Calculated properties

* a-HfO$_{2}$ slab with 6.7 surface OH per nm², reaction O-H* + ZnEt2 → O-ZnEt* + C2H6 (ZnEt2 = diethylzinc) at a full inhibitor layer of butanethiol (bound by BuSH + OH* → C4H9S* + H2O; 3.3 per nm²), 10 Pa gas pressure, 1.19 nm² cell: transition-state theory on rev-vdW-DF2//r2SCAN+rVV10 (remark: not checked against measurements; one patch of a glass that a learned potential made; with estimated vibrations) Arrhenius activation energy of the reaction from the adsorbed state (250 °C) 0.37 eV, log10 of the rate constant of the reaction from the adsorbed state in s⁻¹ (250 °C) 9.6, log10 of the reverse rate constant in s⁻¹ (250 °C) 0.3, log10 of the reaction probability per collision (250 °C) -4.6